Calculated properties

formula & space group & case & theory & calculated minimum direct band gap [eV] \\
\hline
Cd2InVO6 & C2/m & +2% [001] uniaxial strain & DFT-PBE & 1.288 \\